First-principles data

At the r2SCAN level, an O atom (bonded to 2 In, 1 Ga and 1 Zn at 1.98 to 2.30 Å) in low-density a-InGaZnO4 model with ρ = 5.53 g·cm⁻³ (defect-free, melt-quenched sample 7) (remark: such values missed their lab check; a learned potential made the glass) shows a NQCC C_Q for ¹⁷O of 3.10 MHz and an EFG asymmetry parameter η of 0.62.